Relaxed structures from a DFT study of the gas-phase ligand exchange Ta((CH3)3CN)(N(CH3)2)3 + Al(CH3)3 → Ta((CH3)3CN)(N(CH3)2)2(CH3) + Al(N(CH3)2)(CH3)2

They can include metastable forms and fragments. Learned potentials proposed many of the starting structures.

A free molecule (9 C, 24 H, 3 N and 1 Ta atoms, singlet), relaxed in ωB97X-D3(BJ):
37
pbc="F F F"
Ta 0.525 -0.646 0.139
C 2.711 -0.561 0.23
H 3.146 -1.559 0.428
H 3.054 0.115 1.032
H 3.14 -0.195 -0.717
C -1.159 2.437 -1.784
H -0.507 2.077 -2.595
H -2.065 1.811 -1.763
H -1.458 3.474 -2.013
C -0.426 2.36 -0.437
C -1.348 2.853 0.689
H -1.658 3.897 0.518
H -0.829 2.8 1.658
H -2.252 2.226 0.744
C 0.848 3.217 -0.483
H 1.519 2.858 -1.279
H 0.608 4.276 -0.678
H 1.387 3.149 0.475
N -0.058 0.991 -0.178
C -1.021 -0.538 2.86
H -1.291 0.451 2.47
H -0.534 -0.405 3.845
H -1.953 -1.114 3.025
N -0.141 -1.216 1.927
C 0.246 -2.539 2.389
H 0.767 -2.489 3.363
H -0.625 -3.213 2.502
H 0.947 -3.016 1.682
C 0.41 -3.201 -1.337
H 1.027 -3.49 -2.209
H 1.021 -3.402 -0.44
H -0.466 -3.876 -1.301
N 0.022 -1.803 -1.403
C -0.742 -1.494 -2.596
H -0.159 -1.711 -3.512
H -1.016 -0.432 -2.603
H -1.672 -2.095 -2.646

The products' complex (1 Al, 13 C, 36 H, 4 N and 1 Ta atoms, singlet), relaxed in ωB97X-D3(BJ):
55
pbc="F F F"
Ta 0.419 0.68 0.323
C -2.331 0.756 -2.619
H -2.856 1.359 -1.862
H -2.762 0.986 -3.607
H -2.515 -0.307 -2.402
C -0.825 1.058 -2.594
C -0.577 2.54 -2.913
H 0.5 2.761 -2.866
H -1.089 3.183 -2.18
H -0.947 2.795 -3.92
C -0.096 0.179 -3.62
H -0.268 -0.888 -3.409
H -0.454 0.39 -4.64
H 0.988 0.371 -3.583
N -0.311 0.784 -1.274
C 2.66 -1.324 1.263
H 2.271 -1.039 2.252
H 3.494 -0.646 1.02
H 3.06 -2.349 1.355
N 1.606 -1.25 0.242
C 2.184 -1.563 -1.072
H 2.962 -0.833 -1.35
H 2.645 -2.568 -1.069
H 1.403 -1.541 -1.84
C -0.682 -0.727 2.892
H -1.121 0.213 3.266
H 0.377 -0.754 3.188
H -1.181 -1.57 3.402
N -0.826 -0.826 1.435
C -2.245 -0.684 1.083
H -2.856 -1.453 1.592
H -2.378 -0.792 0
H -2.624 0.309 1.381
C -1.349 3.171 1.029
H -2.121 3.247 1.819
H -0.912 4.179 0.895
H -1.844 2.883 0.092
N -0.336 2.196 1.373
C 0.332 2.503 2.625
H -0.378 2.564 3.472
H 0.88 3.462 2.568
H 1.076 1.726 2.878
Al 0.076 -2.361 0.676
C 0.512 -3.708 2.047
H 1.014 -3.315 2.948
H -0.403 -4.225 2.389
H 1.17 -4.492 1.631
C 2.4 1.654 0.134
H 2.24 2.684 -0.233
H 3.108 1.17 -0.558
H 2.909 1.745 1.112
C -0.852 -2.978 -0.943
H -0.256 -3.726 -1.494
H -1.81 -3.467 -0.689
H -1.081 -2.161 -1.646

The reactants' complex (1 Al, 13 C, 36 H, 4 N and 1 Ta atoms, singlet), relaxed in ωB97X-D3(BJ):
55
pbc="F F F"
Ta 0.234 0.504 0.591
C -2.084 1.427 -2.518
H -2.872 1.401 -1.749
H -2.472 1.971 -3.395
H -1.858 0.395 -2.823
C -0.824 2.113 -1.97
C -1.153 3.562 -1.58
H -0.281 4.041 -1.108
H -1.995 3.593 -0.871
H -1.435 4.149 -2.469
C 0.284 2.101 -3.032
H 0.562 1.067 -3.283
H -0.052 2.607 -3.952
H 1.178 2.626 -2.659
N -0.366 1.401 -0.798
C 2.938 -0.18 1.589
H 2.258 -0.562 2.368
H 3.563 0.612 2.043
H 3.59 -1.026 1.313
N 2.2 0.311 0.436
C 3.075 0.646 -0.672
H 3.826 1.402 -0.374
H 3.617 -0.25 -1.026
H 2.491 1.047 -1.509
C -0.874 -1.792 2.15
H -1.493 -1.142 2.791
H 0.148 -1.823 2.556
H -1.271 -2.82 2.207
N -0.863 -1.317 0.756
C -2.252 -1.164 0.278
H -2.821 -2.089 0.46
H -2.251 -0.962 -0.8
H -2.764 -0.331 0.792
C -1.088 2.804 2.198
H -1.964 2.699 2.865
H -0.485 3.654 2.57
H -1.443 3.047 1.191
N -0.306 1.579 2.172
C 0.196 1.249 3.498
H -0.634 1.124 4.218
H 0.866 2.039 3.886
H 0.764 0.307 3.496
Al 0.057 -2.694 -0.418
C 0.41 -1.726 -2.115
H 1.117 -0.885 -2.035
H 0.88 -2.453 -2.803
H -0.492 -1.352 -2.627
C 1.734 -3.221 0.515
H 1.758 -3.14 1.616
H 2.602 -2.66 0.129
H 1.928 -4.286 0.29
C -1.277 -4.155 -0.564
H -1.653 -4.526 0.408
H -2.158 -3.899 -1.177
H -0.799 -5.024 -1.054
